Simulation summary

Compound  Functional  Remark  Acid dissociation constant (pKa) at 25 °C
ionization equilibrium Fe(OH)₃(H₂O)₃ ⇄ H⁺ + Fe(OH)₄⁻ + 2 H₂O in aqueous medium  r2SCAN-D4/SMD//B3LYP-D4 with 12 explicit outer waters  the same calculation in ωB97M-V/SMD missed its lab check; the method's mean absolute error on like measurements is 2.6 log units  6.0